First-principles data

tetragonal Br4PtSr (I-4m2, No. 119); r2SCAN+rVV10; effective mass of holes in the a–b plane: 8.1 m0; mh* along c: 1.1 m0
monoclinic Ca3Ga2Ni4 (C2/m, No. 12); DFT-r2SCAN; elastic constant C44: 41.6 GPa; elastic constant C55: 20.2 GPa; elastic constant C66: 24.6 GPa; elastic constant C15: -5.4 GPa; elastic constant C25: 6.0 GPa; elastic constant C35: 7.8 GPa